[r²SCAN] RbO₂Cl (Cmcm) (remark: without LO-TO splitting): highest-frequency Γ mode without LO–TO splitting = 829 1/cm
[PBEsol+DMFT] Mo₃SnS₇Te (P3m1): maximum PM-phase persistent d-shell moment = 0.085 Bohr magnetons, maximum short-time (τ = 0) d-shell moment = 1.760 Bohr magnetons, m*/m_band = 1.025
[GGA-PBEsol] KCaAs (P4/nmm): volume per atom = 33 A^3/atom
[MACE-MPA-0 (machine-learned potential)] TaMoW₆ (P4/mmm): lowest optical-branch frequency at the BZ center (negative for an imaginary mode) = 125.8 1/cm
[PBEsol+D3(BJ)] InAl₃P₂As₂ (R3m), (0001) in-plane biaxial strain of +2%, no out-of-plane cell relaxation: calculated bandgap = 1.3 eV
[AM05] Ti₄Pt₄GeSi₃ (I4̄2m) (remark: doubtful: it includes the strain energy of another functional's geometry): formation energy per atom = -0.9 eV/atom
[HSE] Ba2SrZn (P4mm): formation energy per atom = -0.1 eV/atom
[r²SCAN] Cd3Al3SbAs2Se3 (Cm): static εr = 11
[BEEF-vdW] CdPbTeO₆ (P312): directional harmonic mean hole mass ⟨1/mh*⟩⁻¹ = 5.270 m0, modulus of rigidity (Hill average) = 34.28 GPa, isotropic Young's modulus in the Voigt–Reuss–Hill (VRH) scheme = 91.25 GPa, second-order elastic constant C11 = 190.2 GPa, second-order elastic constant C12 = 104.8 GPa
[MACE-MPA-0 (machine-learned potential)] MoCr₇ (I4/mmm), biaxially strained by +1% in the (001) plane: volume per atom = 13 A^3/atom
[r²SCAN] ordered MnS₀.₇₅Se₀.₂₅ (Cm) (remark: not the ground state): ρ_calc = 3.514 g cm⁻³, ⟨dNN⟩ = 2.455 Å, cell parameter a = 13.41 Å, b = 4.040 Å, c = 6.998 Å, conventional unit cell angle β = 100.1 deg
[r²SCAN] NaAgTl₂S₂Se₂ (C2): CBM effective mass = 0.10 m0
[HSE] Ta3Rh5 (Cmmm), +1.6% biaxial strain in the (001) plane (remark: without LO-TO splitting): highest-frequency Γ mode without LO–TO splitting = 210 1/cm
[optB88-vdW] WRu₃Al₂ (P4/mmm), biaxially strained by +2% in the (100) plane: DOS near EF (about ±0.2 eV) = 0.576 states/eV per atom, mean biaxial stress (tension positive) = 6.887 GPa
[HSE] BaCdPt2In (F222): volume per atom = 24 A^3/atom
[HSE] BaPdRhGe₂ (I4̄m2), cell parameters taken from BaCoRhGe₂: DOS near EF (about ±0.2 eV) = 0.482 states/eV per atom